Calculated properties

YCuO2 (space group C2/m) by SevenNet-0+D3(BJ) (machine-learned potential) => V/N 15.4 Å3/atom
Ti3Pt4Bi4 (space group I-42m) by HSE06 hybrid DFT => V/N 22.5 Å3/atom